trigonal SnMnBaF6 (space group P3) by r²SCAN+U => rms vibrational amplitude of barium in the c direction at 298 K 0.094 Å, rms displacement of Ba perpendicular to c at 298 K 0.114 Å, rms vibrational amplitude of manganese in the c direction at 298 K 0.142 Å, rms displacement of Mn perpendicular to c at 298 K 0.092 Å, rms vibrational amplitude of tin in the c direction at 298 K 0.110 Å, rms displacement of Sn perpendicular to c at 298 K 0.110 Å
monoclinic BeZnTe2 (space group Cm) by r²SCAN+rVV10 => Te rms displacement from equilibrium along a, ⟨u_a²⟩^(1/2), at 298 K 0.094 Å, square root of the b-axis mean-square displacement of Te at 298 K 0.098 Å, rms vibrational amplitude of tellurium in the c direction at 298 K 0.097 Å
Mg2AlTaN4 (space group Pmn21) by r2SCAN => Ta rms displacement from equilibrium along a, ⟨u_a²⟩^(1/2), at 298 K 0.052 Å, square root of the b-axis mean-square displacement of Ta at 298 K 0.053 Å, rms vibrational amplitude of tantalum in the c direction at 298 K 0.061 Å, N rms displacement from equilibrium along a, ⟨u_a²⟩^(1/2), at 298 K 0.067 Å, square root of the b-axis mean-square displacement of N at 298 K 0.067 Å, rms vibrational amplitude of nitrogen in the c direction at 298 K 0.074 Å
monoclinic Ru2GaSr6O12 (space group C2/m) by r2SCAN => Sr rms displacement from equilibrium along a, ⟨u_a²⟩^(1/2), at 298 K 0.086 Å, square root of the b-axis mean-square displacement of Sr at 298 K 0.086 Å, rms vibrational amplitude of strontium in the c direction at 298 K 0.070 Å, Ga rms displacement from equilibrium along a, ⟨u_a²⟩^(1/2), at 298 K 0.060 Å, square root of the b-axis mean-square displacement of Ga at 298 K 0.059 Å, rms vibrational amplitude of gallium in the c direction at 298 K 0.064 Å
La3MoO7 (space group P212121) by r²SCAN+U => O rms displacement from equilibrium along a, ⟨u_a²⟩^(1/2), at 298 K 0.104 Å, square root of the b-axis mean-square displacement of O at 298 K 0.084 Å, rms vibrational amplitude of oxygen in the c direction at 298 K 0.089 Å
monoclinic Mo2CaBa3O9 (space group C2) by r²SCAN+U => Ba rms displacement from equilibrium along a, ⟨u_a²⟩^(1/2), at 298 K 0.087 Å, square root of the b-axis mean-square displacement of Ba at 298 K 0.088 Å, rms vibrational amplitude of barium in the c direction at 298 K 0.089 Å, Ca rms displacement from equilibrium along a, ⟨u_a²⟩^(1/2), at 298 K 0.067 Å, square root of the b-axis mean-square displacement of Ca at 298 K 0.065 Å, rms vibrational amplitude of calcium in the c direction at 298 K 0.065 Å
monoclinic Al2SrTeO6 (space group C2/c) by r2SCAN => Sr rms displacement from equilibrium along a, ⟨u_a²⟩^(1/2), at 298 K 0.095 Å, square root of the b-axis mean-square displacement of Sr at 298 K 0.085 Å, rms vibrational amplitude of strontium in the c direction at 298 K 0.075 Å, Al rms displacement from equilibrium along a, ⟨u_a²⟩^(1/2), at 298 K 0.072 Å, square root of the b-axis mean-square displacement of Al at 298 K 0.080 Å, rms vibrational amplitude of aluminum in the c direction at 298 K 0.068 Å
monoclinic ZnBa2Si2O7 (space group C2/c) by r2SCAN => Si rms displacement from equilibrium along a, ⟨u_a²⟩^(1/2), at 298 K 0.074 Å, square root of the b-axis mean-square displacement of Si at 298 K 0.075 Å, rms vibrational amplitude of silicon in the c direction at 298 K 0.072 Å, O rms displacement from equilibrium along a, ⟨u_a²⟩^(1/2), at 298 K 0.099 Å, square root of the b-axis mean-square displacement of O at 298 K 0.091 Å, rms vibrational amplitude of oxygen in the c direction at 298 K 0.097 Å
Ca2Zn2As3 (space group C2/m) by r2SCAN => Ca rms displacement from equilibrium along a, ⟨u_a²⟩^(1/2), at 298 K 0.105 Å, square root of the b-axis mean-square displacement of Ca at 298 K 0.101 Å, rms vibrational amplitude of calcium in the c direction at 298 K 0.093 Å, Zn rms displacement from equilibrium along a, ⟨u_a²⟩^(1/2), at 298 K 0.110 Å, square root of the b-axis mean-square displacement of Zn at 298 K 0.102 Å, rms vibrational amplitude of zinc in the c direction at 298 K 0.103 Å
orthorhombic Pt2ScSi (space group Cmcm) by r2SCAN => Sc rms displacement from equilibrium along a, ⟨u_a²⟩^(1/2), at 298 K 0.075 Å, square root of the b-axis mean-square displacement of Sc at 298 K 0.072 Å, rms vibrational amplitude of scandium in the c direction at 298 K 0.083 Å, Pt rms displacement from equilibrium along a, ⟨u_a²⟩^(1/2), at 298 K 0.082 Å, square root of the b-axis mean-square displacement of Pt at 298 K 0.070 Å, rms vibrational amplitude of platinum in the c direction at 298 K 0.065 Å
triclinic CoGd7I12 (space group P1) by r²SCAN+rVV10 => I rms displacement from equilibrium along a, ⟨u_a²⟩^(1/2), at 298 K 0.134 Å, square root of the b-axis mean-square displacement of I at 298 K 0.135 Å, rms vibrational amplitude of iodine in the c direction at 298 K 0.135 Å
orthorhombic NiMnO3H (space group Cmc2_1) by r²SCAN+U => O rms displacement from equilibrium along a, ⟨u_a²⟩^(1/2), at 298 K 0.069 Å, square root of the b-axis mean-square displacement of O at 298 K 0.070 Å, rms vibrational amplitude of oxygen in the c direction at 298 K 0.084 Å, H rms displacement from equilibrium along a, ⟨u_a²⟩^(1/2), at 298 K 0.137 Å, square root of the b-axis mean-square displacement of H at 298 K 0.106 Å, rms vibrational amplitude of hydrogen in the c direction at 298 K 0.136 Å